First-principles data

formula & system & method & remark & domain wall (DW) width (shear type, Frenkel-Kontorova estimate) [nm] \\
\hline
bilayer of H-WSTe (Te-W-S from the bottom) on H-WSTe (S-W-Te from the bottom) sliding from AbA BcB to AbA CaC stacking & sites lettered from the bottom, anions in capitals & r²SCAN+rVV10 & this method missed its lab check & 4.89 \\
two WSSe layers sliding from AbA BcB to AbA CaC stacking, the top one Se-W-S and the bottom one S-W-Se from below & under a vertical pressure of 8 GPa, sites lettered from the bottom, anions in capitals & optB86b-vdW & the same calculation in r2SCAN+rVV10 missed its lab check; sensitive to the choice of valence shells & 2.14 \\
a bilayer of GaSe-type GaInS2 (S-In-Ga-S from the bottom) on GaSe-type GaInS2 (S-Ga-In-S from the bottom) sliding from AbbA BccB to AbbA CaaC stacking & sites lettered from the bottom, anions in capitals & r²SCAN+rVV10 & this method missed its lab check & 4.06 \\
bilayer In2S3 in the α-In2Se3 structure, fourfold sides facing inward, on the sliding path from AcBbA BcCaB to AcBbA CaAbC stacking & at +4% biaxial strain, sites lettered from the bottom, anions in capitals & optB86b-vdW & the same calculation in r2SCAN+rVV10 missed its lab check & 2.81 \\